MACE-MPA-0+D3(BJ) (machine-learned potential) predicts that Al1 Ga3 In2 N6 [Cm] (remark: without LO-TO splitting) has a maximum zone-center phonon frequency (no LO-TO splitting) of 705 1/cm.